r2SCAN gives Sb at the Σ7 (321)[-111] symmetric tilt grain boundary in bcc Mo (one solute atom per 0.93 nm²) (remark: this method missed its lab check) a segregation energy from a substitutional site in bulk Mo (negative if bound) (most stable site) of -0.97 eV.